First-principles data

| Compound | Symmetry | System | Functional | Remark | Result |
|---|---|---|---|---|---|
| Cd<sub>6</sub>S<sub>2</sub>Se<sub>3</sub>Te | Cm | +0.8% biaxial strain in the (001) plane | r2SCAN | - | calculated band gap 0.84 eV |
| ordered In<sub>0.75</sub>Al<sub>0.25</sub>B<sub>2</sub> | P6/mmm | - | PBEsol | - | average DOS within approximately ±0.4 eV of the Fermi level 0.288 states/eV per atom |
| ordered ZnS<sub>0.25</sub>Se<sub>0.25</sub>Te<sub>0.5</sub> | I-42m | - | PBEsol | - | median ħω of optical transitions 4.791 eV; hole effective mass (harmonic mean over directions) 0.210 m₀ |
| FeCoAl | I4mm | - | r2SCAN | - | average DOS within approximately ±0.2 eV of the Fermi level 0.486 states/eV per atom; mean magnitude of the group velocity on the Fermi surface 4.625 10⁵ m/s; spin polarization around the Fermi energy -38.12 %; largest on-site spin moment 2.759 Bohr magnetons |
| FeRh4CuGa2 | P4/mmm | - | LDA | - | average DOS within approximately ±0.2 eV of the Fermi level 0.533 states/eV per atom; spin polarization around the Fermi energy -5.19 %; largest on-site spin moment 3.115 Bohr magnetons |
| Ru<sub>2</sub>CoNi<sub>2</sub>Al<sub>3</sub> | R3m | +3% uniaxial strain along [1-100] | r2SCAN | - | volume per atom 12.6 Å3/atom |
| ordered Sn<sub>0.5</sub>Ge<sub>0.5</sub>Bi<sub>2</sub>Se<sub>4</sub> | - | 2D form, +4% biaxial strain in its plane | r2SCAN+rVV10 | doubtful | WF 5.95 eV |
| Ca<sub>2</sub>LaInS<sub>4</sub> | P2/m | -2.4% biaxial strain in the (001) plane | PET-OMat-S (machine-learned potential) | - | volume per atom 25.1 Å3/atom |
| ordered CuIn<sub>0.5</sub>Al<sub>0.5</sub>O<sub>2</sub> | P2/m | - | BLYP | doubtful: it includes the strain energy of another functional's geometry | formation energy per atom -1.62 eV atom⁻¹ |
| Ti<sub>3</sub>Fe<sub>2</sub>Pd | P4/mmm | +3% biaxial strain in the (001) plane, other dimensions held | SG4 | - | calculated band gap 0.00 eV |
| TaTiPt10 | C2/m | - | SevenNet-l3i5 (machine-learned potential) | without LO-TO splitting | highest phonon wavenumber at q = 0 (without LO–TO splitting) 182 cm^-1 |
| ordered Cd<sub>0.75</sub>Zn<sub>0.25</sub>S<sub>0.75</sub>Te<sub>0.25</sub> | P3m1 | +2% uniaxial strain along [11-20] | SevenNet-0+D3(BJ) (machine-learned potential) | - | elastic strain energy 0.170 meV per atom; axial stress under uniaxial loading (tensile positive) 0.408 GPa |
| LaTlSeTe | P-6m2 | -1.6% biaxial strain in the (0001) plane | PET-MAD-S 1.6 (machine-learned potential) | - | elastic strain energy 3.443 meV per atom; average in-plane stress (tensile positive) -0.978 GPa |
| Pb<sub>4</sub>H<sub>8</sub>N<sub>2</sub>S<sub>2</sub> | C2/c | - | GW (G0W0 from r2SCAN) | - | calculated direct gap E<sub>g</sub>,dir 2.866 eV |
| Ti<sub>2</sub>Pt<sub>3</sub>S<sub>3</sub>Se<sub>7</sub> | P3m1 | - | r2SCAN+D3(BJ) | - | volume per atom 20.9 Å3/atom |
| Sr2RuAlSe6 | Fm-3m | - | MACE-MPA-0 (machine-learned potential) | without LO-TO splitting | highest phonon wavenumber at q = 0 (without LO–TO splitting) 248 cm^-1 |